DFT results

With HSE06, we obtain for a LaZnPO(1 0 0) slab (space group P4/nmm) (6.0 Å film) a nearest-neighbor distance averaged over all atoms of 2.322 Å, a distance between the top and bottom atomic planes of the slab of 4.226 Å and a closest atom–atom distance of 2.250 Å. With PBEsol, we obtain for NaLiAu₂Br₄ (space group P2/m) an excess enthalpy over a mechanical mixture of R3̄m LiAuBr₂ and R3̄m NaAuBr₂ of 7.592 meV/atom. Calculations on a neutral Ga vacancy defect (site 5 of 5) in Ga₇AlP₆As₂ (space group Cmm2) (32-atom cell) with r²SCAN yield an avg. 1NN radial relaxation around the defect (+ outward, − inward) of 0.029 Å and a max. displacement of host atoms of 0.116 Å. Calculations on a SrZnBiSb(1 0 0) slab (space group I4/mmm) (4.5 Å film) with PBEsol yield an E_vac − E_VBM of 4.32 eV. Calculations on Zr10Mo10B2C13 (space group P-1) (close pair) with LDA (remark: doubtful: it includes the strain energy of another functional's geometry) yield an E_int of the pair (< 0 for attraction) of 0.005 eV. With TM, we obtain for CuAu-type NbIr a near-Fermi-level density of states (DOS, window half-width ≈ 0.4 eV) of 0.847 states/eV per atom. With HSE06, we obtain for a K₂LiScCl₆(1 0 0) slab (space group I4/m) (3.4 Å film) a conduction band minimum below the vacuum level of 3.63 eV. Calculations on the (100) surface of beta-RbCrCl3 (space group C2/m) (18.0 Å film) with PBEsol (remark: not the ground state) yield a γ_surf of 0.12 J m-2. With r²SCAN, we obtain for a thin film exposing the (100) face of CaCo₄As₂ (about 14 Å thick (on the ordered crystal's own axes), with Bi for the outermost As) a magnetic moment of 0.82 μB/atom. With GFN1-xTB (tight binding), we obtain for Pb₅STe₂Se₂ (space group Imm2) an atomic volume of 27.2 Å³/atom. Calculations on Se substituting for Te (next to 6 Te) in PbTe3 (space group P4/nmm) (1 in 24) with PBEsol yield a near-Fermi-level density of states (DOS, window half-width ≈ 0.4 eV) of 0.437 states/eV per atom. With WC, we obtain for GeSi₈C (space group Cm) a near-Fermi-level density of states (DOS, window half-width ≈ 0.4 eV) of 0.085 states/eV per atom. With r²SCAN, we obtain for the (001) surface of Au6CuIn2 (space group P42/mnm) (6.0 Å film) a nearest-neighbor distance averaged over all atoms of 2.780 Å, a distance between the top and bottom atomic planes of the slab of 4.683 Å and a closest atom–atom distance of 2.622 Å. With PBEsol, we obtain for the (100) surface of Zr8N3O2 (space group C2/m) (15.6 Å film) a near-Fermi-level density of states (DOS, window half-width ≈ 0.2 eV) of 0.737 states/eV per atom. Calculations on a neutral Zr vacancy defect (14-fold site) in Zr₃GaO (space group Cmcm) (30-atom cell) with r²SCAN yield a max. displacement of host atoms of 0.173 Å. With rev-vdW-DF2, we obtain for Hf3Ta2NbC6 (space group P3m1) a near-Fermi-level density of states (DOS, window half-width ≈ 0.4 eV) of 0.252 states/eV per atom. Calculations on a freestanding sheet of MoReS₃Se (space group Cm) (1 layer) with r²SCAN+D3(BJ) yield a near-Fermi-level density of states (DOS, window half-width ≈ 0.2 eV) of 0.523 states/eV per atom. Calculations on Dy on the Sc site in Sc₂Ni₂O₇ (space group Fd3̄m) (1 in 8) with DD-r²SCANH yield a calculated largest energy gap near the Fermi level of 1.075 eV, a calculated E_gap (HOMO-LUMO) of 0.405 eV, a total magnetization of the cell of 5 μ_B and a largest on-site spin moment of 4.908 μ_B. Calculations on Pb₃Si₃C₄Ge₂ (space group Cm) with r²SCAN yield a ΔH_f of 0.68 eV atom⁻¹. Calculations on Al on the Pt site (site 3 of 4) in WPt₉In₂ (space group P4/mmm) (1 in 18) with r²SCAN yield a near-Fermi-level density of states (DOS, window half-width ≈ 0.4 eV) of 0.516 states/eV per atom. With TASK, we obtain for a La₂PdIn₂(0 1 0) slab (space group C2/m) (4.0 Å film) a near-Fermi-level density of states (DOS, window half-width ≈ 0.2 eV) of 0.721 states/eV per atom. Calculations on Hf₅Zr₃N₈O₄ (space group Imm2) with HSE06 yield a calculated bandgap of 2.89 eV. Calculations on CaPtP (space group P6̄m2) with vdW-DF (remark: doubtful: it includes the strain energy of another functional's geometry) yield a ΔH_f of -1.16 eV atom⁻¹. Calculations on a neutral Na vacancy defect in Na₂AgCl₃ (space group I4/mmm) (30-atom cell, from the pure elements) with r²SCAN yield an E_form of 3.99 eV.